GGA-PBE predicts that Ga$_3$Mn$_5$ (P6$_3$/mcm, hexagonal) has a net moment of 1.7 μB per atom.